Calculated properties

When Ta2WS2Se4 (P3m1) is calculated with MS1 (remark: doubtful: it includes the strain energy of another functional's geometry), the ΔEf is -0.7 eV per atom.